Computed values

When an In atom (neighbours O at 2.13, 2.14, 2.15, 2.18, 2.31 and 2.31 Å; nearest metal In at 3.19 Å; 4.79 Å from the defect) at an O vacancy (charge +1; the missing O was bonded to 4 In; nearest metals In at 1.9 Å, In at 2.1 Å, In at 2.3 Å, In at 2.8 Å and Zn at 3.8 Å) in amorphous multicomponent oxide with In, Ga and Zn cations in a mole ratio of 3:1:1 is calculated with HSE06 on r2SCAN geometries (remark: not checked against measurements; a learned potential made the glass; the structure isn't a minimum in HSE06; this method's Ga and In couplings were 30 to 70% too small in two measured radicals; the isotropic part lacks core polarization; this form is never the stable one in HSE06), the A_iso(¹¹⁵In) is 55.0 MHz, the weakest principal hyperfine coupling to the indium-115 nucleus is 52.1 MHz, the principal value of A(¹¹⁵In) with the second-largest magnitude is 52.5 MHz and the principal value of A(¹¹⁵In) with the largest magnitude is 60.3 MHz.